Computed values

* CO adsorbed on bare rutile GeO2(110), coverage 0.93 per nm², intact: HSE06-D3//r²SCAN+rVV10 (remark: depends on the slab's thickness) E_ads (negative for stable adsorption) -0.59 eV
* Rh(C5H7O2)(CO)2 adsorbed on rhodium (100), acac: acetylacetonate: RPBE//rev-vdW-DF2 (remark: the same calculation in rev-vdW-DF2 missed its lab check) adsorption energy (negative values indicate binding) -1.32 eV, formation energy relative to Rh(s), CH4(g), H2O(g) and H2(g) 9.08 eV
* H2O adsorbed on Mo(110) precovered with 12.5 CO per nm², 1.12 nm² cell: optB88-vdW//rev-vdW-DF2 (remark: the same calculation in rev-vdW-DF2 missed its lab check on clean surfaces) adsorption energy (negative values indicate binding) -0.31 eV, adsorption energy relative to that on the clean surface (positive = destabilized) 0.37 eV
* MoCl5 adsorbed on hydroxylated monoclinic HfO2(001), with 7.6 bridging OH per nm², coverage 0.95 per nm², intact: HSE06-D3//r²SCAN+rVV10 (remark: not checked against measurements; at best metastable, as a reacted form is lower in r2SCAN+rVV10) E_ads (negative for stable adsorption) -2.32 eV
* trisilylamine adsorbed on bare bixbyite In2O3(111), non-dissociative adsorption, θ = 0.56 nm⁻²: RPBE-D3//r²SCAN+rVV10 (remark: not checked against measurements; at best metastable, as a reacted form is lower in r2SCAN+rVV10) E_ads (negative for stable adsorption) -0.73 eV
* adsorbed CH3CH2I on Ru(0001) bearing 1.3 preadsorbed 1,1,1,5,5,5-hexafluoroacetylacetonate (hfac) groups per nm², 1.59 nm² cell, hfac: hexafluoroacetylacetonate: RPBE//rev-vdW-DF2 (remark: the same calculation in rev-vdW-DF2 missed its lab check on clean surfaces) adsorption energy (negative values indicate binding) -0.59 eV
* SiH3Cl on Si-terminated tetragonal WSi2(112) with 9.6 CO nm⁻² preadsorbed, surface cell area 1.24 nm²: r²SCAN+rVV10//rev-vdW-DF2 (remark: the same calculation in rev-vdW-DF2 missed its lab check on clean surfaces; the surface itself rearranges; the layer rearranges into a lower form than its reference; an adsorbed state may be short-lived; the layer has a lower arrangement that the search missed; the search may have missed a lower arrangement of the layer; may include a further rebuilding of the surface; the layer is metastable) adsorption energy (negative values indicate binding) -0.40 eV, adsorption energy relative to that on the clean surface (positive = destabilized) -0.05 eV
* CHF3 on an initially clean (110) surface of GaAs, non-dissociative adsorption, θ = 0.74 nm⁻²: RPBE-D3//r²SCAN+rVV10 (remark: the same calculation in r2SCAN+rVV10 missed its lab check) E_ads (negative for stable adsorption) -0.15 eV
* Hf(NEtMe)4 adsorbed on bare In0.5Ga0.5As(110), non-dissociative adsorption, θ = 0.51 nm⁻²: rev-vdW-DF2//r²SCAN+rVV10 (remark: the same calculation in r2SCAN+rVV10 missed its lab check; the alloy is an ordered stand-in) E_ads (negative for stable adsorption) -1.26 eV
* H2/Si-terminated NiSi2(111) with an H precoverage of 7.8 nm⁻², surface cell area 1.15 nm²: rev-vdW-DF2 (remark: this method missed its lab check on clean surfaces) adsorption energy (negative values indicate binding) -0.05 eV, adsorption energy relative to that on the clean surface (positive = destabilized) 0.00 eV
* adsorbed Al(C2H5)3 on a NiAl(110) surface terminated by aluminum and nickel and already carrying 2.4 acetylacetonate ligands per square nanometer, 1.64 nm² cell, acac: acetylacetonate: optB88-vdW//rev-vdW-DF2 (remark: the same calculation in rev-vdW-DF2 missed its lab check on clean surfaces) adsorption energy (negative values indicate binding) -0.75 eV
* Ta(CH3)3Cl2/Al3Ta(110) (Al termination, C2H5 precoverage 5.0 nm⁻²), surface cell area 1.4 nm²: optB88-vdW//rev-vdW-DF2 (remark: the same calculation in rev-vdW-DF2 missed its lab check on clean surfaces) adsorption energy (negative values indicate binding) -0.60 eV
* acetic acid adsorbed on diamond(111), with one H on each top C atom, non-dissociative adsorption, θ = 1.14 nm⁻²: RPBE-D3//r²SCAN+rVV10 (remark: not checked against measurements) E_ads (negative for stable adsorption) -0.26 eV
* adsorbed SiH4 on Ir(211) bearing 1.6 preadsorbed 1,1,1,5,5,5-hexafluoroacetylacetonate (hfac) groups per nm², 1.82 nm² cell, hfac: hexafluoroacetylacetonate: rev-vdW-DF2 (remark: this method missed its lab check on clean surfaces; it may split as it lands) adsorption energy (negative values indicate binding) -0.24 eV
* NH2 on clean monoclinic ZrO2(001), non-dissociative adsorption, θ = 0.93 nm⁻²: r²SCAN+rVV10 (remark: not checked against measurements; the surface is metastable, as it has a lower form) E_ads (negative for stable adsorption) -1.65 eV
* Hf(NMe2)4 adsorbed on fluorinated anatase TiO2(101), with 5.2 terminal F and 5.2 bridging F per nm², non-dissociative adsorption, θ = 0.86 nm⁻²: RPBE-D3//r²SCAN+rVV10 (remark: not checked against measurements; the gap nearly closes, so it's sensitive to the cell and method; at best metastable, as a reacted form is lower in r2SCAN+rVV10) E_ads (negative for stable adsorption) -1.75 eV